Compound  Case  Method  Remark  log10(rate on TiN(100) / rate on SiO2) at 250 °C  log10(rate on TiN(100) / rate on SiO2) at 350 °C
bare TiN(100) vs. a-SiO2, σ(OH) = 4.1 nm⁻²  initial uptake of bis(acetylacetonato)dicarbonylruthenium with no inhibitor, p_precursor = 10 Pa  transition-state theory on rev-vdW-DF2//r²SCAN+rVV10 (no better than guessing on published processes)  this method missed its lab check on sticking probabilities; first steps on ideal surfaces, not a film's selectivity; one patch of a glass that a learned potential made; the slab has a lower form; this approach missed its lab check on selectivity; uptake on SiO2 is rough; uptake on TiN(100) may be too high  11.5  10.0